Simulation summary

With DFT-r2SCAN, we obtain for tetragonal Ni2RhZnC in No. 123 a formation energy of -0.07 eV atom⁻¹.
With r2SCAN+rVV10, we obtain for C24H32CuN4O6 in P-1 a mean N Bader volume of 13.6 Å³, a mean H Bader volume of 5.8 Å³, a mean Cu Bader volume of 11.7 Å³, a mean C Bader volume of 9.1 Å³ and a mean O Bader volume of 17.5 Å³.